Calculated properties

We ran DFT-PBEsol on Al$_6$Te$_2$S [C2/m] (with the lattice vectors of Sc$_6$Te$_2$S) and found that its avg. NN distance r$_{NN}$ is 2.652 Å and its mean distance between the Al site and its first-shell neighbors is 2.984 Å. We ran DFT-r2SCAN on WAlO$_4$ [Cmmm] (+1.5% uniaxial deformation along [010], cell otherwise fixed) and found that its avg. NN distance r$_{NN}$ is 1.908 Å, its shortest Al–X distance (X in the first shell) is 1.892 Å and its maximum first-shell Al–neighbour separation r$_{max}$ is 1.933 Å. We ran DFT-PBEsol on Ti$_5$FeZn$_4$ [P4/mmm] (with the lattice vectors of Zr$_5$FeZn$_4$) and found that its avg. NN distance r$_{NN}$ is 2.809 Å and its mean distance between the Ti site and its first-shell neighbors is 2.917 Å. We ran DFT-PBEsol on LaCr$_2$Si$_2$ [I4/mmm] (+1.6% uniaxial deformation along [110], cell otherwise fixed) and found that its avg. NN distance r$_{NN}$ is 2.586 Å, its shortest La–X distance (X in the first shell) is 3.118 Å and its maximum first-shell La–neighbour separation r$_{max}$ is 3.350 Å. When a two-dimensional (2D) nanosheet of zinc indium telluride (ZnIn$_2$Te$_4$) is calculated with DFT-PBEsol, the avg. NN distance r$_{NN}$ is 2.745 Å, the separation of the outermost nuclei along the surface normal is 10.85 Å, the unit-cell parameter a is 4.315 Å and the mean distance between the Te site and its first-shell neighbors is 2.777 Å. We ran DFT-r2SCAN on ScMn2Al5 [I4/mmm] (+1.6% biaxial strain in the (001) plane, other dimensions held) and found that its avg. NN distance r$_{NN}$ is 2.668 Å, its shortest Al–X distance (X in the first shell) is 2.606 Å and its maximum first-shell Al–neighbour separation r$_{max}$ is 2.941 Å. When TiW2Mn [P4/nmm] (+2.4% biaxial strain in the (001) plane, other dimensions held) is calculated with DFT-r2SCAN, the avg. NN distance r$_{NN}$ is 2.677 Å, the shortest W–X distance (X in the first shell) is 2.692 Å and the maximum first-shell W–neighbour separation r$_{max}$ is 3.231 Å. When CuAuSn [I4/mmm] ((001) in-plane biaxial strain of +3%, no out-of-plane cell relaxation) is calculated with DFT-r2SCAN, the avg. NN distance r$_{NN}$ is 2.721 Å, the shortest Cu–X distance (X in the first shell) is 2.682 Å and the maximum first-shell Cu–neighbour separation r$_{max}$ is 3.001 Å. When Rh$_5$Pt$_4$ [I4/mmm] (+1.5% uniaxial deformation along [110], cell otherwise fixed) is calculated with DFT-r2SCAN, the avg. NN distance r$_{NN}$ is 2.714 Å, the shortest Rh–X distance (X in the first shell) is 2.682 Å and the maximum first-shell Rh–neighbour separation r$_{max}$ is 2.794 Å. We ran DFT-HSE06 on 21H-silicon carbide [P3m1] ((0001) in-plane biaxial strain of +2%, no out-of-plane cell relaxation) and found that its avg. NN distance r$_{NN}$ is 1.895 Å, its shortest C–X distance (X in the first shell) is 1.893 Å and its maximum first-shell C–neighbour separation r$_{max}$ is 1.914 Å. When RbCuScF6 [P312] (on the lattice of RbCuAlF6) is calculated with DFT-r2SCAN, the avg. NN distance r$_{NN}$ is 2.067 Å and the ⟨d⟩ from the Sc site to its 6 NNs is 2.005 Å. When LiRu$_3$C [Pm$\bar{3}$m] (with the lattice vectors of LiFe$_3$C) is calculated with DFT-PBEsol, the avg. NN distance r$_{NN}$ is 2.021 Å and the ⟨d⟩ from the Ru site to its 2 NNs is 1.867 Å. When NbPt$_3$ [Pmmn] ((001) in-plane biaxial strain of +1%, no out-of-plane cell relaxation) is calculated with DFT-r2SCAN, the avg. NN distance r$_{NN}$ is 2.793 Å, the shortest Pt–X distance (X in the first shell) is 2.793 Å and the maximum first-shell Pt–neighbour separation r$_{max}$ is 2.857 Å. When CuAuIn3 [P2/m] (on the lattice of PdAuIn3) is calculated with DFT-r2SCAN, the avg. NN distance r$_{NN}$ is 2.750 Å and the ⟨d⟩ from the Cu site to its 11 NNs is 2.942 Å. We ran DFT-r2SCAN on Cr$_4$RhPt [F$\bar{4}$3m] (remark: doubtful) and found that its avg. NN distance r$_{NN}$ is 2.446 Å. We ran DFT-PBEsol on Al4Fe2IrRh [P4/mmm] (on the lattice of Ti4Fe2IrRh) and found that its avg. NN distance r$_{NN}$ is 2.604 Å and its ⟨d⟩ from the Al site to its 8 NNs is 2.605 Å.